Calculated properties

crystal & case & method & remark & result \\
\hline
gas-phase ligand exchange Ir(EtCp)(chd) + AlCl3 → Ir(chd)Cl + Al(EtCp)Cl2 & chd: 1,3-cyclohexadiene & transition-state theory with Eckart tunneling on ωB97M-V//ωB97X-D3(BJ) & not checked against measurements; in ωB97M-V at 300 °C it's limited by the products' separation, so only an upper bound & log10 rate constant (cm3 molecule-1 s-1, 100 °C, high-P limit) -30.4; log10 rate constant (cm3 molecule-1 s-1, 200 °C, high-P limit) -25.7; log10 rate constant (cm3 molecule-1 s-1, 300 °C, high-P limit) -22.6; log10 rate constant (cm3 molecule-1 s-1, 400 °C, high-P limit) -20.4 \\
the gas-phase silylation GaF3 + SiH4 → Ga(SiH3)F2 + HF & - & transition-state theory with Eckart tunneling on PW6B95-D3(BJ)//ωB97X-D3(BJ) & not checked against measurements & log10 rate constant (cm3 molecule-1 s-1, 100 °C, high-P limit) -27.5; log10 rate constant (cm3 molecule-1 s-1, 200 °C, high-P limit) -24.4; log10 rate constant (cm3 molecule-1 s-1, 300 °C, high-P limit) -22.2; log10 rate constant (cm3 molecule-1 s-1, 400 °C, high-P limit) -20.6 \\
metathesis reaction Ga(CH$_{3}$)$_{3}$ + BCl$_{3}$ → Ga(CH$_{3}$)$_{2}$Cl + BCl$_{2}$CH$_{3}$ in the gas phase & - & transition-state theory with Eckart tunneling on PW6B95-D3(BJ)//ωB97X-D3(BJ) & not checked against measurements & log10 rate constant (cm3 molecule-1 s-1, 100 °C, high-P limit) -18.2; log10 rate constant (cm3 molecule-1 s-1, 200 °C, high-P limit) -17.4; log10 rate constant (cm3 molecule-1 s-1, 300 °C, high-P limit) -16.9; log10 rate constant (cm3 molecule-1 s-1, 400 °C, high-P limit) -16.5 \\
the gas-phase ligand exchange RuF5 + AlH3 → RuHF4 + AlH2F & - & transition-state theory with Eckart tunneling on CCSD(T)//ωB97X-D3(BJ) & not checked against measurements; part of the path wasn't followed, so the barrier may be higher; overstated, as the saddle lies below the reactants; the pair may be trapped as a complex; its basis overbinds saddles with such heavy atoms, so the barrier is probably too low & log10 rate constant (cm3 molecule-1 s-1, 100 °C, high-P limit) -9.4; log10 rate constant (cm3 molecule-1 s-1, 200 °C, high-P limit) -9.6; log10 rate constant (cm3 molecule-1 s-1, 300 °C, high-P limit) -10.0; log10 rate constant (cm3 molecule-1 s-1, 400 °C, high-P limit) -10.3 \\
gas-phase abstraction Ru(EtCp)(dmpd) + H → Ru(cyclo[C(CH2CH2)CHCHCHCH])(dmpd) + H2 & dmpd: 2,4-dimethylpentadienyl & transition-state theory with Eckart tunneling on PW6B95-D3(BJ)//ωB97X-D3(BJ) & not checked against measurements & log10 rate constant (cm3 molecule-1 s-1, 100 °C, high-P limit) -15.4; log10 rate constant (cm3 molecule-1 s-1, 200 °C, high-P limit) -14.4; log10 rate constant (cm3 molecule-1 s-1, 300 °C, high-P limit) -13.7; log10 rate constant (cm3 molecule-1 s-1, 400 °C, high-P limit) -13.2 \\
formation of RhOCl(CO)$_{2}$ and N$_{2}$ from RhCl(CO)$_{2}$ and N$_{2}$O by gas-phase O-atom transfer & - & transition-state theory with Eckart tunneling on PBE0-D3(BJ)//ωB97X-D3(BJ) & the same calculation in ωB97M-V missed its lab check on rates; needs a change of spin, so may be far slower & log10 k$_{HPL}$ (singlet pathway, T = 100 °C, k in cm³/molecule/s) -31.5; log10 k$_{HPL}$ (singlet pathway, T = 200 °C, k in cm³/molecule/s) -27.6; log10 k$_{HPL}$ (singlet pathway, T = 300 °C, k in cm³/molecule/s) -25.0; log10 k$_{HPL}$ (singlet pathway, T = 400 °C, k in cm³/molecule/s) -23.2 \\
the gas-phase silylation SiH(CH3)3 + Si2H6 → CH3SiH(CH3)SiH3 + SiH3CH3 & - & transition-state theory with Eckart tunneling on PBE0-D3(BJ)//ωB97X-D3(BJ) & not checked against measurements & log10 rate constant (cm3 molecule-1 s-1, 100 °C, high-P limit) -60.8; log10 rate constant (cm3 molecule-1 s-1, 200 °C, high-P limit) -51.1; log10 rate constant (cm3 molecule-1 s-1, 300 °C, high-P limit) -44.8; log10 rate constant (cm3 molecule-1 s-1, 400 °C, high-P limit) -40.3 \\
gas-phase ligand exchange Ir(MeCp)(cod) + Al(CH3)3 → Ir(CH3)(cod) + Al(MeCp)(CH3)2 & cod: 1,5-cyclooctadiene & transition-state theory with Eckart tunneling on PBE0-D3(BJ)//ωB97X-D3(BJ) & not checked against measurements; in ωB97M-V at 300 °C it's limited by the products' separation, so only an upper bound; part of the path wasn't followed, so the barrier may be higher & log10 rate constant (cm3 molecule-1 s-1, 100 °C, high-P limit) -32.6; log10 rate constant (cm3 molecule-1 s-1, 200 °C, high-P limit) -27.4; log10 rate constant (cm3 molecule-1 s-1, 300 °C, high-P limit) -24.0; log10 rate constant (cm3 molecule-1 s-1, 400 °C, high-P limit) -21.6 \\
formation of OsO$_{3}$(NH$_{2}$)(OH) from OsO$_{4}$ and NH$_{3}$ via gas-phase addition & - & transition-state theory with Eckart tunneling on ωB97M-V//ωB97X-D3(BJ) & not checked against measurements; may be far slower at low pressure & log10 rate constant (cm3 molecule-1 s-1, 100 °C, high-P limit) -30.9; log10 rate constant (cm3 molecule-1 s-1, 200 °C, high-P limit) -27.1; log10 rate constant (cm3 molecule-1 s-1, 300 °C, high-P limit) -24.6; log10 rate constant (cm3 molecule-1 s-1, 400 °C, high-P limit) -22.8 \\
gas-phase silylation reaction WOF$_{4}$ + SiH$_{4}$ → WO(SiH$_{3}$)F$_{3}$ + HF & - & transition-state theory with Eckart tunneling on r2SCAN-D4//ωB97X-D3(BJ) (ωB97X-V for some structures) & not checked against measurements & log10 rate constant (cm3 molecule-1 s-1, 100 °C, high-P limit) -37.4; log10 rate constant (cm3 molecule-1 s-1, 200 °C, high-P limit) -32.2; log10 rate constant (cm3 molecule-1 s-1, 300 °C, high-P limit) -28.7; log10 rate constant (cm3 molecule-1 s-1, 400 °C, high-P limit) -26.2 \\
the gas-phase oxidative addition MoCp(CO)(NO) + H2O → MoHCp(OH)(CO)(NO) & - & transition-state theory with Eckart tunneling on CCSD(T)//ωB97X-D3(BJ) (ωB97X-V for some structures) & the same calculation in ωB97M-V missed its lab check on rates; may be far slower at low pressure; its basis overbinds saddles with such heavy atoms, so the barrier is probably too low & log10 rate constant (cm3 molecule-1 s-1, 100 °C, high-P limit) -14.5; log10 rate constant (cm3 molecule-1 s-1, 200 °C, high-P limit) -14.3; log10 rate constant (cm3 molecule-1 s-1, 300 °C, high-P limit) -14.2; log10 rate constant (cm3 molecule-1 s-1, 400 °C, high-P limit) -14.1 \\
the gas-phase silylation HfI4 + Si2H6 → Hf(SiH3)I3 + SiH3I & - & transition-state theory with Eckart tunneling on r2SCAN-D4//ωB97X-D3(BJ) & not checked against measurements & log10 rate constant (cm3 molecule-1 s-1, 100 °C, high-P limit) -34.9; log10 rate constant (cm3 molecule-1 s-1, 200 °C, high-P limit) -30.5; log10 rate constant (cm3 molecule-1 s-1, 300 °C, high-P limit) -27.7; log10 rate constant (cm3 molecule-1 s-1, 400 °C, high-P limit) -25.7 \\
gas-phase ligand exchange BCl3 + Al(N(CH3)2)3 → BCl2N(CH3)2 + Al(N(CH3)2)2Cl & - & transition-state theory with Eckart tunneling on PW6B95-D3(BJ)//ωB97X-D3(BJ) & not checked against measurements; in ωB97M-V at 300 °C it's limited by collisions, so only an upper bound; overstated, as the saddle lies below the reactants; the pair may be trapped as a complex & log10 rate constant (cm3 molecule-1 s-1, 100 °C, high-P limit) -9.6; log10 rate constant (cm3 molecule-1 s-1, 200 °C, high-P limit) -9.5; log10 rate constant (cm3 molecule-1 s-1, 300 °C, high-P limit) -9.5; log10 rate constant (cm3 molecule-1 s-1, 400 °C, high-P limit) -9.4 \\
metathesis reaction AlF$_{3}$ + SiH$_{2}$Cl$_{2}$ → AlClF$_{2}$ + SiH$_{2}$ClF in the gas phase & - & transition-state theory with Eckart tunneling on r2SCAN-D4//ωB97X-D3(BJ) & not checked against measurements; overstated, as the saddle lies below the reactants & log10 rate constant (cm3 molecule-1 s-1, 100 °C, high-P limit) -11.6; log10 rate constant (cm3 molecule-1 s-1, 200 °C, high-P limit) -12.2; log10 rate constant (cm3 molecule-1 s-1, 300 °C, high-P limit) -12.5; log10 rate constant (cm3 molecule-1 s-1, 400 °C, high-P limit) -12.7 \\
gas-phase reaction WF6 + SiF(OH)(OSiH3)2 → W(OSiF(OSiH3)2)F5 + HF & second reactant: a molecular model of a silanol beside a fluoride; surface modeled: silica & transition-state theory with Eckart tunneling on r2SCAN-D4//ωB97X-D3(BJ) & not checked against measurements & log10 rate constant (cm3 molecule-1 s-1, 100 °C, high-P limit) -23.4; log10 rate constant (cm3 molecule-1 s-1, 200 °C, high-P limit) -22.0; log10 rate constant (cm3 molecule-1 s-1, 300 °C, high-P limit) -21.0; log10 rate constant (cm3 molecule-1 s-1, 400 °C, high-P limit) -20.2 \\
gas-phase ligand exchange Si(CH3)3(N(CH3)2) + Al(CH3)3 → Si(CH3)4 + Al(N(CH3)2)(CH3)2 & - & transition-state theory with Eckart tunneling on PW6B95-D3(BJ)//ωB97X-D3(BJ) & not checked against measurements & log10 rate constant (cm3 molecule-1 s-1, 100 °C, high-P limit) -25.9; log10 rate constant (cm3 molecule-1 s-1, 200 °C, high-P limit) -24.0; log10 rate constant (cm3 molecule-1 s-1, 300 °C, high-P limit) -22.8; log10 rate constant (cm3 molecule-1 s-1, 400 °C, high-P limit) -21.9 \\